We ran PET-MAD-S 1.6 (machine-learned potential) on Zr substituting for Bi in Y₂BiO₂ (I4/mmm) (1 of 5 replaced) and found that its substitutional energy is 2.45 eV.
We ran r2SCAN on Sc substituting for Mg in ringwoodite (magnesium orthosilicate) (1 of 8 replaced) (remark: doubtful) and found that its substitutional energy is 0.68 eV.
When Na substituting for Ti in half-Heusler TiPtGe (F4̄3m) (1 of 8 replaced) is calculated with LDA (remark: doubtful: it includes the strain energy of another functional's geometry), the substitutional energy is 3.27 eV.
When Br substituting for Ge in antifluorite Mg2Ge (Fm-3m) (1 in 16) is calculated with optB88-vdW (remark: doubtful: it includes the strain energy of another functional's geometry), the substitutional energy is 1.02 eV.